Crystal  Space group  System  Theory  Result
CuMg2O3  C2/m  temperature: 300 K  r²SCAN  cubic-to-harmonic force ratio in percent at classical thermal displacements 15; four-phonon scattering as a percentage of all scattering of heat-carrying phonons 10; percent of lattice heat conduction due to interband phonon tunneling 2
Heusler Ru2TiSi  -  electron transport  HSE06 + SOC  maximum PF/τ at 600 K with a Seebeck coefficient of at least 100 μV/K in magnitude 22 ×10¹⁰ W/(m K² s)
pseudobrookite Ga2TiO5  -  p-type carriers  r2SCAN + SOC  thermoelectric power (TEP) at 600 K with doping of 1e+18 per cubic centimetre 746 uV/K; thermoelectric power (TEP) at 600 K with doping of 1e+19 per cubic centimetre 548 uV/K; thermoelectric power (TEP) at 600 K with doping of 1e+20 per cubic centimetre 351 uV/K; thermoelectric power (TEP) at 600 K with doping of 1e+21 per cubic centimetre 167 uV/K
In3GaO6  R-3  electrons  HSE06 + SOC  peak relaxation-time-normalized power factor at room temperature 2.0 ×10¹⁰ W/(m K² s); peak relaxation-time-normalized power factor at 600 K 5.5 ×10¹⁰ W/(m K² s); peak relaxation-time-normalized power factor at 900 K 9.9 ×10¹⁰ W/(m K² s)
Sr2CuO2Br2  I4/mmm  temperature: 300 K  r2SCAN+rVV10  frequency at 50% cumulative lattice thermal conductivity for 100 nm grains 82 cm-1; frequency at 90% cumulative lattice thermal conductivity for 100 nm grains 243 cm-1
K3AuSe2  R-3c  temperature: 300 K  r2SCAN+rVV10  median phonon mean free path for heat conduction 28 nm; v_median of heat-carrying phonons 1.4 km/s; thermal-conductivity-weighted median phonon lifetime 18 ps
Mg6Sn2Si  Immm  -  r²SCAN  rate of change of the top mode's frequency with pressure 9.2 cm-1/GPa; mode Grüneisen parameter of the highest-frequency phonon 1.55; minimum mode Grüneisen parameter for frequencies at or above 50 cm-1 0.6; bulk modulus B 50 GPa
K3Na2LiTeO6  Cc  -  r²SCAN  elastic tensor component C46 -1.3 GPa